{"compound": "gas-phase dissociation BCl3(PMe3)⁺ (in loosely held pieces) → BCl2(PMe3) + Cl⁺", "method": "ωB97M-V//ωB97X-D3(BJ)", "remark": "not checked against measurements", "dissociation energy at 0 K [eV]": 8.94}
{"compound": "free-standing (011) slab of polar orthorhombic (Pca21) ZrO2 with 8 cation layers", "system": "P along c, 1 F⁻ adsorbed on the P+ surface and 1 F substituting for O on the P− surface per 38 Å²", "method": "r2SCAN+rVV10", "remark": "not checked against measurements; the k-mesh can miss a band edge", "χ (bulk CBM, P⁺ surface) [eV]": 4.11, "E_vac − E_CBM(bulk) at the negative polar face [eV]": 2.15}
{"compound": "splitting of molecularly adsorbed B2 into 2 B adatoms on Al/Co-terminated CoAl(110)", "method": "optB88-vdW//rev-vdW-DF2", "remark": "the same calculation in rev-vdW-DF2 missed its lab check; the surface itself rearranges; the saddle has no imaginary mode on a rigid slab", "energy barrier for the surface reaction from the adsorbed initial state [eV]": 0.24}
{"compound": "amorphous SiO2 with 4.1 OH/nm²", "system": "(cyclopentadienyl)tris(dimethylamido)hafnium adsorbed on a full inhibitor layer of (dimethylamino)trimethylsilane (bound by SiMe3(NMe2) + H* → SiC3H9* + C2H7N; 2.8 per nm²), less one molecule per cell,, 1.45 nm² supercell", "method": "transition-state theory on ωB97M-V//r2SCAN+rVV10", "remark": "not checked against measurements; one patch of a glass that a learned potential made; the slab has a lower form; with estimated vibrations", "Arrhenius activation energy of molecular desorption at 250 °C [eV]": 0.74, "150 °C rate constant for desorption as the intact molecule, as log10(k/s⁻¹)": 10.3, "250 °C rate constant for desorption as the intact molecule, as log10(k/s⁻¹)": 12.0}
{"compound": "(111)-oriented CoSi2 with a bare surface ending in the atomic planes Si, Co, Si", "system": "surface Co atom (bonded to 7 Si, and to C of the adsorbate; 0.3 Å below the adsorbate-free surface's top heavy atom) beside reacted Co(CO)3(NO) (split into C2CoNO3 (on Co and Si) and CO (on Co)), θ = 0.91 nm⁻²", "method": "r2SCAN+rVV10", "remark": "other products may be lower", "shortest Co–Si bond [Å]": 2.31, "largest bonded Co–Si distance [Å]": 2.57, "interatomic distance of the Co-C bond (substrate to adsorbate) [Å]": 1.73}
{"compound": "rock salt Al0.75Sc0.25N with Y on 4.17% of the cation sites", "system": "stress-free, one quasi-random Al34Sc12Y2N48 cell", "method": "r2SCAN+rVV10", "ECN of N": 5.8, "mean N bond length [Å]": 2.094}
{"compound": "non-crystalline Ga-Zn oxide of metal composition Ga:Zn = 1:2", "system": "O atom (bonded to 2 Ga and 2 Zn; 2.52 Å from the defect) at an O vacancy holding one H (charge -1; as H on metal; the missing O was bonded to 1 Ga and 3 Zn; nearest metals Zn at 1.5 Å, Zn at 1.6 Å, Zn at 1.8 Å, Zn at 2.0 Å and Zn at 3.3 Å)", "method": "DFT-r2SCAN", "remark": "such values missed their lab check; a learned potential made the glass; metals trap two of the electrons, and in HSE06 such forms are almost never as stable as charge +1", "¹⁷O quadrupole coupling C_Q (eQV_zz/h) [MHz]": -2.82, "η (EFG)": 0.57}
{"compound": "atomic C adlayer on Co/Si-terminated CoSi(100)", "system": "surface cell area 1.17 nm²", "method": "r2SCAN+rVV10//rev-vdW-DF2", "remark": "not checked against measurements; the surface itself rearranges; the slab's lower magnetic state isn't used", "adlayer formation energy per adsorbate at 0.9/nm², with gaseous CH4 and H2 as reference states [eV]": 2.78, "adlayer formation energy per adsorbate at 3.4/nm², with gaseous CH4 and H2 as reference states [eV]": 2.78, "adlayer formation energy per adsorbate at 5.1/nm², with gaseous CH4 and H2 as reference states [eV]": 2.77, "adlayer formation energy per adsorbate at 6.8/nm², with gaseous CH4 and H2 as reference states [eV]": 2.75, "adlayer formation energy per adsorbate at 8.5/nm², with gaseous CH4 and H2 as reference states [eV]": 2.81}
{"compound": "monoclinic (P21/c) HfO2 with W on 6.25% of the cation sites and compensating vacancies on 3.12% of the cation sites", "system": "stress-free, one quasi-random Hf29W2O64 cell", "method": "r2SCAN+rVV10", "remark": "not checked against measurements", "theoretical band gap (counting any defect levels) [eV]": 2.8}
{"compound": "gaseous YO⁻", "system": "singlet, anion of: yttrium monoxide", "method": "ωB97X-D3(BJ)", "Y–O distance [Å]": 1.832}
{"compound": "SiH3N(C(CH3)(NCH3))(CH3)* → SiH2N(C(CH3)(NCH3))(CH3)* + H* on the Ni/Si-terminated NiSi(111) surface", "method": "r2SCAN+rVV10//rev-vdW-DF2", "remark": "the same calculation in rev-vdW-DF2 missed its lab check; the barrier may be too low, as DFT didn't follow the whole path; it probably has a faster way to split", "energy barrier for the surface reaction from the adsorbed initial state [eV]": 0.09, "ETS relative to the gas-phase reactant [eV]": -2.64}
{"compound": "conversion of [Si(OH)3(BH3)]⁻ and H2O to [BH4]⁻ and Si(OH)4 in water", "system": "undissociated species, c = 1 mol/L, pure H2O as implicit solvent only", "method": "r2SCAN-D4/SMD//B3LYP-D4", "remark": "checked against only a few measurements", "free-energy change ΔG from reactants to products at 25 °C [kJ mol⁻¹]": -112.5}